Within r2SCAN ΔSCF on r2SCAN+rVV10 geometries, a surface Zn atom (bonded to 3 F and O, and to Cl of the adsorbate; 1.4 Å below the adsorbate-free surface's top heavy atom; Zn-F 1.93 to 2.13 Å, Zn-O 2.05 Å, Zn-adsorbate Cl 2.30 Å) beside reacted HfCl4 (split into Cl3Hf (on F, O and Zn) and Cl (on Zn)) on fluorinated wurtzite ZnO(10-10), with 11.9 F per nm² (coverage 0.75 per nm²) (remark: its lab check passed, but had no case like this; the surface is metastable, as it has a lower form; other products may be lower) is found to have a core-level Zn 2p3/2 binding-energy shift (relative to the substrate's own line) of 1.08 eV, an initial-state part of the Zn 2p3/2 shift (relative to the substrate's own line) of 0.42 eV and a final-state (screening) part of the Zn 2p3/2 shift (relative to the substrate's own line) of 0.66 eV.
Within r2SCAN ΔSCF on r2SCAN+rVV10 geometries, a surface Zn atom (bonded to 3 O, and to N of the adsorbate; 1.5 Å below the adsorbate-free surface's top heavy atom) beside intact adsorbed Hf(NMe2)4 on clean surface of InGaZnO4 in the amorphous phase (coverage 0.86 per nm²) (remark: its lab check passed, but had no case like this; one small patch, and a learned potential made the glass; partly dissociated, with a bond stretched by over 18%) is found to have a core-level Zn 2p3/2 binding-energy shift (relative to the substrate's own line) of 0.30 eV, an initial-state part of the Zn 2p3/2 shift (relative to the substrate's own line) of 0.45 eV and a final-state (screening) part of the Zn 2p3/2 shift (relative to the substrate's own line) of -0.15 eV.
A Zn atom (in CH3Zn; bonded to C, and to 3 Rh of the surface) of reacted ZnMe2 (split into CH3Zn (on Rh) and CH3 (on Rh)) on uncovered (111) face of rhodium (coverage 1.01 per nm²) was studied in r2SCAN ΔSCF on r2SCAN+rVV10 geometries (remark: not checked against measurements; other products may be lower), where its core-level Zn 2p3/2 binding-energy shift (relative to Zn bonded to 2 C in gaseous ZnMe2, after adding the adsorbate-free surface's work function) equals -2.80 eV, its initial-state part of the Zn 2p3/2 shift (relative to Zn bonded to 2 C in gaseous ZnMe2, after adding the adsorbate-free surface's work function) equals 0.45 eV and its final-state (screening) part of the Zn 2p3/2 shift (relative to Zn bonded to 2 C in gaseous ZnMe2, after adding the adsorbate-free surface's work function) equals -3.25 eV.
A Zn atom (bonded to 2 C) of gaseous diisopropylzinc (Zn(iPr)2) (isolated molecule) was studied in PBEsol ΔSCF on r2SCAN+rVV10 geometries (remark: its lab check passed, but lacked some of these elements), where its core-level Zn 2p3/2 binding-energy shift (relative to Zn bonded to 2 C in gaseous ZnMe2) equals -0.48 eV.
Within HSE06 ΔSCF on r2SCAN+rVV10 geometries, a Zn atom (bonded to 2 C, and to O of the surface) of intact adsorbed ZnEt2 on bare MgO(100) (coverage 0.71 per nm²) (remark: not checked against measurements) is found to have a core-level Zn 2p3/2 binding-energy shift (relative to Zn bonded to 2 C in gaseous ZnEt2) of -2.22 eV.